First-principles data

formula; space group; system; functional; remark; result
wurtzite InN; P63mc; P on In's site, charge +2, no free-carrier scattering, averaged over directions; PBEsol (partly with r2SCAN force constants) + T-matrix and Boltzmann transport; "the same calculation in r2SCAN missed its lab check on dopants that give free carriers; the defect's scattering is probably a little low; the host's gap nearly or wholly closes in this functional"; "concentration of defects at which the phonon thermal conductivity at room temperature falls by 10% 4.6e+18 cm^-3; concentration of defects at which the phonon thermal conductivity at room temperature falls by 50% 8.9e+19 cm^-3"
zinc-blende GaAs; F-43m; Cd on Ga's site, charge -1, no free-carrier scattering; r2SCAN + T-matrix and Boltzmann transport; "this method missed its lab check on dopants that give free carriers; the defect's scattering is probably a little low"; "concentration of defects at which the phonon thermal conductivity at room temperature falls by 10% 9.8e+18 cm^-3; concentration of defects at which the phonon thermal conductivity at room temperature falls by 50% 2.5e+20 cm^-3"
3C-carborundum; -; interstitial iron atom (Feᵢ), neutral, 2 unpaired electrons; r2SCAN + T-matrix and Boltzmann transport; "this method missed its lab check; leaves out scattering by the defect's spin or reorientation; may not be converged in the phonon mesh"; "concentration of defects at which the phonon thermal conductivity at room temperature falls by 10% 2e+18 cm^-3; concentration of defects at which the phonon thermal conductivity at room temperature falls by 50% 4.6e+19 cm^-3"
IGZO; R3m, No. 160; O vacancy, ordered model, (1 Zn + 3 In)-coordinated O site, neutral, averaged over directions; r2SCAN + T-matrix and Boltzmann transport; "this method missed its lab check; the real, disordered material conducts heat much less well; a lower structure may have been missed; this charge state may not be the stable one"; "concentration of defects at which the phonon thermal conductivity at room temperature falls by 10% 1.5e+19 cm^-3; concentration of defects at which the phonon thermal conductivity at room temperature falls by 50% 4e+20 cm^-3"
bixbyite diindium trioxide; -; phosphorus replacing oxygen (PO), charge +5, P relaxed off the site, like an interstitial beside a vacancy, no free-carrier scattering; r2SCAN + T-matrix and Boltzmann transport; "this method missed its lab check on dopants that give free carriers; the defect's scattering is probably a little low; may not be converged in the phonon mesh; rough, as an atom is too loosely held to be harmonic"; "concentration of defects at which the phonon thermal conductivity at room temperature falls by 10% 3.8e+18 cm^-3; concentration of defects at which the phonon thermal conductivity at room temperature falls by 50% 5.8e+19 cm^-3"
gallium mononitride; -; tin replacing gallium (SnGa), charge +1, no free-carrier scattering, averaged over directions; r2SCAN + T-matrix and Boltzmann transport; "this method missed its lab check on dopants that give free carriers; the defect's scattering is probably a little low"; "concentration of defects at which the phonon thermal conductivity at room temperature falls by 10% 1.7e+19 cm^-3; concentration of defects at which the phonon thermal conductivity at room temperature falls by 50% 2.5e+20 cm^-3"
magnesium monoxide; -; iron replacing magnesium (FeMg), charge +1, 5 unpaired electrons, no free-carrier scattering; PBEsol (partly with r2SCAN force constants) + T-matrix and Boltzmann transport; "the same calculation in r2SCAN missed its lab check on dopants that give free carriers; the defect's scattering is probably a little low; leaves out scattering by the defect's spin or reorientation"; "concentration of defects at which the phonon thermal conductivity at room temperature falls by 10% 5e+19 cm^-3; concentration of defects at which the phonon thermal conductivity at room temperature falls by 50% 9.5e+20 cm^-3"
gallium monophosphide; -; magnesium replacing gallium (MgGa), charge -1, no free-carrier scattering; r2SCAN + T-matrix and Boltzmann transport; "this method missed its lab check on dopants that give free carriers; the defect's scattering is probably a little low"; "concentration of defects at which the phonon thermal conductivity at room temperature falls by 10% 1.1e+19 cm^-3; concentration of defects at which the phonon thermal conductivity at room temperature falls by 50% 1.5e+20 cm^-3"
zinc-blende boron nitride; -; interstitial fluorine atom (Fᵢ), charge -1, no free-carrier scattering; HSE06 (partly with r2SCAN force constants) + T-matrix and Boltzmann transport; "the same calculation in r2SCAN missed its lab check on dopants that give free carriers; the defect's scattering is probably a little low"; "concentration of defects at which the phonon thermal conductivity at room temperature falls by 10% 4.6e+18 cm^-3; concentration of defects at which the phonon thermal conductivity at room temperature falls by 50% 6.4e+19 cm^-3"
monoclinic hafnium(IV) oxide; P2₁/c, No. 14; O vacancy, fourfold O site, charge +2, no free-carrier scattering, averaged over directions; PBEsol (partly with r2SCAN force constants) + T-matrix and Boltzmann transport; "the same calculation in r2SCAN missed its lab check on dopants that give free carriers; the defect's scattering is probably a little low; the host's anharmonic force constants fit less well than usual; a lower structure may have been missed; this charge state may not be the stable one"; "concentration of defects at which the phonon thermal conductivity at room temperature falls by 10% 3.6e+19 cm^-3; concentration of defects at which the phonon thermal conductivity at room temperature falls by 50% 5.8e+20 cm^-3"
alpha-aluminum(III) oxide; R3̄c, No. 167; interstitial silicon atom (Siᵢ), charge +4, no free-carrier scattering, averaged over directions; r2SCAN + T-matrix and Boltzmann transport; "this method missed its lab check on dopants that give free carriers; the defect's scattering is probably a little low"; "concentration of defects at which the phonon thermal conductivity at room temperature falls by 10% 2.2e+19 cm^-3; concentration of defects at which the phonon thermal conductivity at room temperature falls by 50% 3.6e+20 cm^-3"
elemental silicon; -; cobalt on a lattice site (CoSi), charge -1, no free-carrier scattering; r2SCAN + T-matrix and Boltzmann transport; "this method missed its lab check on dopants that give free carriers; rough, as its electronic state depends on the k-points; its structure depends on the supercell's size"; "concentration of defects at which the phonon thermal conductivity at room temperature falls by 10% 1.8e+18 cm^-3; concentration of defects at which the phonon thermal conductivity at room temperature falls by 50% 3.8e+19 cm^-3"
indium monophosphide; -; carbon replacing indium (CIn), charge +1, no free-carrier scattering; r2SCAN + T-matrix and Boltzmann transport; "this method missed its lab check on dopants that give free carriers; the defect's scattering is probably a little low"; "concentration of defects at which the phonon thermal conductivity at room temperature falls by 10% 3.6e+18 cm^-3; concentration of defects at which the phonon thermal conductivity at room temperature falls by 50% 5e+19 cm^-3"
germanium; -; interstitial phosphorus atom (Pᵢ), charge +1, no free-carrier scattering; HSE06 (partly with r2SCAN force constants) + T-matrix and Boltzmann transport; "the same calculation in r2SCAN missed its lab check on dopants that give free carriers; from a small supercell, whose images affect the defect strongly"; "concentration of defects at which the phonon thermal conductivity at room temperature falls by 10% 1.9e+18 cm^-3; concentration of defects at which the phonon thermal conductivity at room temperature falls by 50% 4e+19 cm^-3"
aluminium antimonide; -; arsenic replacing antimony (AsSb), neutral; HSE06 (partly with r2SCAN force constants) + T-matrix and Boltzmann transport; the same calculation in r2SCAN missed its lab check; "concentration of defects at which the phonon thermal conductivity at room temperature falls by 10% 9.3e+18 cm^-3; concentration of defects at which the phonon thermal conductivity at room temperature falls by 50% 2e+20 cm^-3"
zinc monoxide; -; germanium replacing zinc (GeZn), charge +2, no free-carrier scattering, averaged over directions; HSE06 (partly with r2SCAN force constants) + T-matrix and Boltzmann transport; "the same calculation in r2SCAN missed its lab check on dopants that give free carriers; the defect's scattering is probably a little low"; "concentration of defects at which the phonon thermal conductivity at room temperature falls by 10% 3.3e+19 cm^-3; concentration of defects at which the phonon thermal conductivity at room temperature falls by 50% 5e+20 cm^-3"
zinc-blende Ge₀.₅Si₀.₅; F4̄3m, No. 216; magnesium replacing germanium (MgGe), ordered model, charge -2, no free-carrier scattering; HSE06 (partly with r2SCAN force constants) + T-matrix and Boltzmann transport; "the same calculation in r2SCAN missed its lab check on dopants that give free carriers; the change in the bonds probably reaches beyond the atoms calculated; the real, disordered material conducts heat much less well"; "concentration of defects at which the phonon thermal conductivity at room temperature falls by 10% 4.2e+18 cm^-3; concentration of defects at which the phonon thermal conductivity at room temperature falls by 50% 6e+19 cm^-3"
β-trisilicon tetranitride; -; phosphorus replacing silicon (PSi), charge -1, P relaxed off the site, like an interstitial beside a vacancy, no free-carrier scattering, averaged over directions; PBEsol (partly with r2SCAN force constants) + T-matrix and Boltzmann transport; "the same calculation in r2SCAN missed its lab check on dopants that give free carriers; the defect's scattering is probably a little low; this method makes the pure crystal's conductivity far too high; a defect's relative effect may be much too large"; "concentration of defects at which the phonon thermal conductivity at room temperature falls by 10% 9.8e+18 cm^-3; concentration of defects at which the phonon thermal conductivity at room temperature falls by 50% 1.5e+20 cm^-3"
monoclinic gallium sesquioxide; -; sodium replacing gallium (NaGa), octahedral Ga site, charge -2, no free-carrier scattering, averaged over directions; r2SCAN + T-matrix and Boltzmann transport; "this method missed its lab check on dopants that give free carriers; the defect's scattering is probably a little low"; concentration of defects at which the phonon thermal conductivity at room temperature falls by 10% 7.9e+19 cm^-3
gallium(III) antimonide; -; boron replacing gallium (BGa), neutral; HSE06 (partly with r2SCAN force constants) + T-matrix and Boltzmann transport; the same calculation in r2SCAN missed its lab check; "concentration of defects at which the phonon thermal conductivity at room temperature falls by 10% 2.2e+19 cm^-3; concentration of defects at which the phonon thermal conductivity at room temperature falls by 50% 3.2e+20 cm^-3"
diamond (carbon); -; selenium on a lattice site (SeC), charge +2, no free-carrier scattering; r2SCAN + T-matrix and Boltzmann transport; this method missed its lab check on dopants that give free carriers; "concentration of defects at which the phonon thermal conductivity at room temperature falls by 10% 1.3e+18 cm^-3; concentration of defects at which the phonon thermal conductivity at room temperature falls by 50% 2.2e+19 cm^-3"
cubic aluminum monophosphide; -; carbon replacing aluminum (CAl), charge +1, no free-carrier scattering; PBEsol (partly with r2SCAN force constants) + T-matrix and Boltzmann transport; "the same calculation in r2SCAN missed its lab check on dopants that give free carriers; the defect's scattering is probably a little low"; "concentration of defects at which the phonon thermal conductivity at room temperature falls by 10% 1.5e+19 cm^-3; concentration of defects at which the phonon thermal conductivity at room temperature falls by 50% 2.6e+20 cm^-3"
cubic boron monoarsenide; -; As vacancy, charge +1, no free-carrier scattering; r2SCAN + T-matrix and Boltzmann transport; "this method missed its lab check on dopants that give free carriers; a lower structure may have been missed; this charge state may not be the stable one"; "concentration of defects at which the phonon thermal conductivity at room temperature falls by 10% 2.7e+17 cm^-3; concentration of defects at which the phonon thermal conductivity at room temperature falls by 50% 2.8e+18 cm^-3"
rutile SnO2; P42/mnm; Ni on Sn's site, neutral, averaged over directions; HSE06 (partly with r2SCAN force constants) + T-matrix and Boltzmann transport; the same calculation in r2SCAN missed its lab check; "concentration of defects at which the phonon thermal conductivity at room temperature falls by 10% 5.3e+19 cm^-3; concentration of defects at which the phonon thermal conductivity at room temperature falls by 50% 8.6e+20 cm^-3"